First-principles data

Within r2SCAN, ordered SrSn0.5Si0.5 (Amm2) is found to have a mean Bader charge (Sr) of 1.32 e, a mean Bader charge (Sn) of -1.23 e and a mean Bader charge (Si) of -1.41 e.